First-principles data

RuF3 adsorbed on Ru/Si-terminated CsCl-type RuSi(110) by rev-vdW-DF2 → nearest-neighbour Ru_ads–Si_surf distance 2.35 Å, shortest bond between an Ru atom of the adsorbate and an Ru atom of the surface 2.78 Å, nearest-neighbour F_ads–Ru_surf distance 2.10 Å, longest Ru-F bond length in the adsorbate 2.04 Å